First-principles data

* Sr4GaP [Cmmm]: r2SCAN ρλ figure of merit along the worst transport axis 53.1 ×10⁻¹⁶ Ω m², spin polarisation of the current 46 %
* HfTaC [Pnma]: r2SCAN ρλ figure of merit along the worst transport axis 25.9 ×10⁻¹⁶ Ω m²
* Sc3Cu9Ga2 [No. 71]: r2SCAN ρλ figure of merit along the worst transport axis 17.4 ×10⁻¹⁶ Ω m²
* Ta2CSe2 [R-3m]: r²SCAN+rVV10 ρλ figure of merit along the worst transport axis 254 ×10⁻¹⁶ Ω m²
* ScZrAl2 [No. 38]: r2SCAN ρλ figure of merit along the worst transport axis 29.2 ×10⁻¹⁶ Ω m²
* LaAuIn3 [I4mm]: r2SCAN ρλ figure of merit along the worst transport axis 53.1 ×10⁻¹⁶ Ω m²
* LaSb3 [No. 12]: r²SCAN+rVV10 ρλ figure of merit along the worst transport axis 103 ×10⁻¹⁶ Ω m²
* La3RhCu2In3 [P-62m]: r2SCAN ρλ figure of merit along the worst transport axis 18.2 ×10⁻¹⁶ Ω m²
* Y2Mg3Cu [No. 166]: r2SCAN ρλ figure of merit along the worst transport axis 18.1 ×10⁻¹⁶ Ω m²
* Sr2NiGe3 [No. 69]: r2SCAN ρλ figure of merit along the worst transport axis 51.8 ×10⁻¹⁶ Ω m²
* Sr3RuC4 [No. 12]: r2SCAN ρλ figure of merit along the worst transport axis 208 ×10⁻¹⁶ Ω m²
* Ti4CoNi3 [No. 51]: r2SCAN ρλ figure of merit along the worst transport axis 14.6 ×10⁻¹⁶ Ω m², spin polarisation of the current -12 %
* Mo4Rh3Ir2 [No. 12]: r2SCAN ρλ figure of merit along the worst transport axis 15.5 ×10⁻¹⁶ Ω m²
* La6ScZn5 [Cmmm]: r2SCAN ρλ figure of merit along the worst transport axis 28.3 ×10⁻¹⁶ Ω m²
* Sc5HfGa3 [P63/mcm]: r2SCAN ρλ figure of merit along the worst transport axis 36.5 ×10⁻¹⁶ Ω m², spin polarisation of the current 9 %
* La5BiSb4 [No. 71]: r²SCAN+rVV10 ρλ figure of merit along the worst transport axis 222 ×10⁻¹⁶ Ω m²